Calculated properties

With an independent-particle absorption spectrum (r2SCAN+rVV10, shifted to HSE06's gap), we obtain for KBr2Cl (P4/mmm, tetragonal) (gap: HSE06, wavelength: 589, thickness: 500) a theoretical absorption onset relative to the band gap of 0.77 eV, a polarization-dependent absorption edge shift of 3.13 eV, an absorption coefficient at 589 nm of 0.00 per μm, a theoretical maximum solar cell efficiency for a film 500 nm thick of 1.2 % and a birefringence at 589 nm of 1.236. Calculations on KAuS2 (C2/m, monoclinic) (gap: HSE06, wavelength: 450, thickness: 500) with an independent-particle absorption spectrum (r2SCAN+rVV10, shifted to HSE06's gap) yield a theoretical absorption onset relative to the band gap of 1.11 eV, a n at 450 nm of 3.21 and a birefringence at 450 nm of 2.219. Calculations on cotunnite-type SrCl2 (gap: HSE06, wavelength: 589, thickness: 500) with an independent-particle absorption spectrum (r2SCAN+rVV10, shifted to HSE06's gap) yield a theoretical absorption onset relative to the band gap of 0.39 eV, a polarization-dependent absorption edge shift of 0.04 eV, an absorption coefficient at 589 nm of 0.00 per μm, a theoretical maximum solar cell efficiency for a film 500 nm thick of 0.0 %, a n at 589 nm of 1.79 and a birefringence at 589 nm of 0.007. Experimentally, SrCl2 (Fm-3m) has a refractive index of 1.65 (at 589 nm). Calculations on K2NiF4-type Ba2PbO4 with an independent-particle absorption spectrum (r2SCAN, shifted to r2SCAN+rVV10's gap) yield a theoretical absorption onset relative to the band gap of 0.54 eV. Calculations on KTlTe3 (Imm2, orthorhombic) (gap: own, wavelength: 2000, thickness: 500) with r2SCAN+rVV10 yield a theoretical absorption onset relative to the band gap of 0.31 eV, a theoretical Kane energy parameter of the lowest vertical band-to-band transition of 0.15 eV, a polarization-dependent absorption edge shift of 0.07 eV, an absorption coefficient at 2000 nm of 0.00 per μm, a theoretical maximum solar cell efficiency for a film 500 nm thick of 20.7 % and a n at 2000 nm of 4.27. With an independent-particle absorption spectrum (r2SCAN, shifted to HSE06's gap), we obtain for Tl2PtBr4 (I4/mmm, tetragonal) (gap: HSE06, wavelength: 589, thickness: 500) a theoretical absorption onset relative to the band gap of 1.72 eV, an absorption coefficient at 589 nm of 0.00 per μm, a theoretical maximum solar cell efficiency for a film 500 nm thick of 1.6 %, a n at 589 nm of 2.17 and a birefringence at 589 nm of 0.172. With an independent-particle absorption spectrum (r2SCAN, shifted to HSE06's gap), we obtain for Ag3VO4 (R3c, rhombohedral) (gap: HSE06, wavelength: 589, thickness: 500) a theoretical absorption onset relative to the band gap of 0.41 eV, a polarization-dependent absorption edge shift of 0.15 eV, an absorption coefficient at 589 nm of 0.00 per μm, a theoretical maximum solar cell efficiency for a film 500 nm thick of 7.8 %, a n at 589 nm of 2.47 and a birefringence at 589 nm of 0.027. Calculations on KHg2InO4 (C2/m, monoclinic) (gap: HSE06, wavelength: 589, thickness: 500) with an independent-particle absorption spectrum (r2SCAN, shifted to HSE06's gap) yield a theoretical absorption onset relative to the band gap of 0.66 eV, a n at 589 nm of 2.07 and a birefringence at 589 nm of 0.404. Calculations on LiRaF3 (Pm-3m, cubic) (gap: HSE06, wavelength: 193, thickness: 500) with an independent-particle absorption spectrum (r2SCAN, shifted to HSE06's gap) yield a theoretical absorption onset relative to the band gap of 0.47 eV, a n at 193 nm of 1.68 and a birefringence at 193 nm of 0.000. Calculations on Cs2NaSb (P6_3/mmc, hexagonal) (gap: own, wavelength: 589, thickness: 500) with r²SCAN yield a theoretical absorption onset relative to the band gap of 0.27 eV, a theoretical Kane energy parameter of the lowest vertical band-to-band transition of 0.00 eV, a polarization-dependent absorption edge shift of 0.14 eV, an absorption coefficient at 589 nm of 32.90 per μm, a theoretical maximum solar cell efficiency for a film 500 nm thick of 22.0 % and a n at 589 nm of 3.00. Calculations on Ca(SCN)2 (P-42_1m, tetragonal) (gap: HSE06, wavelength: 546, thickness: 500) with an independent-particle absorption spectrum (r2SCAN, shifted to HSE06's gap) yield a theoretical absorption onset relative to the band gap of 0.24 eV and a polarization-dependent absorption edge shift of 0.04 eV. Calculations on LiBiS2 (I4_1/amd, tetragonal) (gap: own, wavelength: 589, thickness: 500) with r²SCAN yield a theoretical absorption onset relative to the band gap of 0.09 eV and a theoretical Kane energy parameter of the lowest vertical band-to-band transition of 3.62 eV. Calculations on Cs4ZrTe3Se (Pnma) (gap: HSE06, wavelength: 589, thickness: 500) with an independent-particle absorption spectrum (r2SCAN+rVV10, shifted to HSE06's gap) yield a theoretical absorption onset relative to the band gap of 0.01 eV, a n at 589 nm of 2.26 and a birefringence at 589 nm of 0.065. Calculations on KCuHfS3 (Cmcm, orthorhombic) (gap: HSE06, wavelength: 589, thickness: 500) with an independent-particle absorption spectrum (r2SCAN, shifted to HSE06's gap) yield a theoretical absorption onset relative to the band gap of 0.07 eV, a polarization-dependent absorption edge shift of 0.81 eV, an absorption coefficient at 589 nm of 1.89 per μm, a theoretical maximum solar cell efficiency for a film 500 nm thick of 24.6 %, a n at 589 nm of 2.77 and a birefringence at 589 nm of 0.512. With an independent-particle absorption spectrum (r2SCAN, shifted to HSE06's gap), we obtain for MgIn2Se4 (P2_1/m, monoclinic) (gap: HSE06, wavelength: 1550, thickness: 500) a theoretical absorption onset relative to the band gap of 0.12 eV, a n at 1550 nm of 2.54 and a birefringence at 1550 nm of 0.021. With an independent-particle absorption spectrum (r2SCAN+rVV10, shifted to HSE06's gap), we obtain for LiAgSn2Te3 (R3m, rhombohedral) (gap: HSE06, wavelength: 589, thickness: 500) a theoretical absorption onset relative to the band gap of 0.24 eV, a polarization-dependent absorption edge shift of 0.03 eV, an absorption coefficient at 589 nm of 62.42 per μm, a theoretical maximum solar cell efficiency for a film 500 nm thick of 22.9 %, a n at 589 nm of 5.45 and a birefringence at 589 nm of 0.682.